Simulation summary

When the (10-13) surface plane of SrCu2Si (P6_3/mmc, no. 194) is calculated with r2SCAN, the surface energy γ is 1.03 J m-2.

When Ca3SbN (P6_3/mmc, no. 194) is calculated with r2SCAN, the ΔEf is -1.23 eV atom⁻¹.

We ran HSEsol on Ba16CuAl6NbSb8S40 (P1, no. 1) and found that its calculated Eg is 1.68 eV.

When CsScHf3N5 (R3m, no. 160) is calculated with r2SCAN+rVV10, the bulk modulus is 169 GPa.

We ran r2SCAN on the (111) surface of Ir2TaO6 (P42/mnm) and found that its surface energy γ is 1.84 J m-2.

We ran r2SCAN+rVV10 on Hf4TeSe7 (P3m1, no. 156) and found that its bulk modulus is 33 GPa.

When Gd3Al5O12 (Ia-3d, no. 230) is calculated with r2SCAN (remark: the magnetic order is undecided), the net magnetic moment μ is 0.00 μB per atom.

We ran r2SCAN on the (101) surface plane of epsilon-Ti2N (P4_2/mnm, no. 136) and found that its surface energy γ is 2.75 J m-2.

When the (01-15) surface of MgCu3 (R3m) is calculated with r2SCAN, the surface energy γ is 1.45 J m-2.

When MgZr2N (R-3m, no. 166) is calculated with r2SCAN, the shear modulus is 41 GPa and the Young's modulus (Y) is 107 GPa.

We ran r2SCAN+rVV10 on the (001) surface plane of Ag2HgSnTeS3 (Cm, no. 8) (remark: may be polar) and found that its surface energy γ is 0.83 J m-2.

When NiZn3 (P6_3cm, no. 185) is calculated with r2SCAN, the mass density is 7.91 g/cc, the energy above the convex hull of competing phases is 60 meV per atom, the cohesion energy is 2.41 eV atom⁻¹ and the D(EF) is 0.40 per eV per atom.